Simulation summary

Task: estimate the PBEsol result for ordered ZnS$_{0.5}$Se$_{0.5}$ (P3m1).
Answer: hole mass (harmonic mean over directions) 0.360 m_e

Task: estimate the PBEsol result for Bi$_3$Li$_2$NaS$_6$ (C2/m) ((010) biaxial strain, ε = +3%) (remark: doubtful).
Answer: hole mass (harmonic mean over directions) 0.590 m_e

Task: estimate the PBEsol result for NbVS5 (Pmn21).
Answer: hole mass (harmonic mean over directions) 1.136 m_e

Task: estimate the PBE result for ordered Ge$_{0.25}$Si$_{0.75}$O$_2$ (Cmmm) ((001) biaxial strain, ε = +2.4%).
Answer: hole mass (harmonic mean over directions) 1.423 m_e

Q: What does WC give for Zn$_2$PbS$_2$Se (P3m1) (cell parameters taken from HgZn$_2$S$_2$Se)?
A: The hole mass (harmonic mean over directions) is 0.865 m_e.

Task: estimate the PBE result for WTeO$_6$ (I4/m) (remark: doubtful).
Answer: hole mass (harmonic mean over directions) 1.752 m_e

Q: What does PBE give for Sc2GeSiO7 (Cm) (remark: doubtful)?
A: The hole mass (harmonic mean over directions) is 3.008 m_e.

Q: What does LDA give for Bi3AlO6 (R3, #146)?
A: The hole mass (harmonic mean over directions) is 1.543 m_e.

Q: What does PBEsol give for LuCu2InO4 (P-3m1) (remark: doubtful)?
A: The hole mass (harmonic mean over directions) is 1.264 m_e.

Q: What does PBE give for Ag2TaAsO6 (R-3)?
A: The hole mass (harmonic mean over directions) is 1.880 m_e.

Experimentally, GaSe (phase not stated) has a hole mass of 0.5 m_e (density-of-states, approximate value, p-type, Hall constant).
Q: What does rev-vdW-DF2 give for γ-GaSe (R3m) (-1.2% biaxial strain in the (0001) plane)?
A: The hole mass (harmonic mean over directions) is 0.228 m_e, the energy relative to the unstrained cell is 2.645 meV/atom and the mean in-plane stress, positive in tension is -1.340 GPa.

Task: estimate the PBE+D3(BJ) result for TiZnO$_3$ (C2/m) (remark: doubtful).
Answer: hole mass (harmonic mean over directions) 2.399 m_e

Q: What does PBE give for TlCsAs$_2$F$_{12}$ (P$\bar{1}$) ((001) biaxial strain, ε = -2.4%) (remark: doubtful)?
A: The hole mass (harmonic mean over directions) is 7.468 m_e.

When unstrained CrSi2 (C40, P6222) is measured, the hole mass is 5 m_e (density-of-states, approximate).
Task: estimate the r²SCAN result for CrSi$_2$ (P6$_4$22) (uniaxial strain ε = +2.4% along [0001]).
Answer: hole mass (harmonic mean over directions) 1.223 m_e, energy relative to the unstrained cell 7.881 meV/atom and uniaxial stress, positive in tension 8.859 GPa

Task: estimate the r²SCAN result for ZnCdMg$_2$O$_4$ (Pm) (shear strain of +1.12% between the [001] and [010] directions) (remark: doubtful).
Answer: hole mass (harmonic mean over directions) 0.886 m_e

Q: What does PBEsol give for H$_4$MnO$_2$Br$_2$ (C2/m) (uniaxial strain ε = +2% along [010]) (remark: not the ground state; doubtful)?
A: The hole mass (harmonic mean over directions) is 1.744 m_e.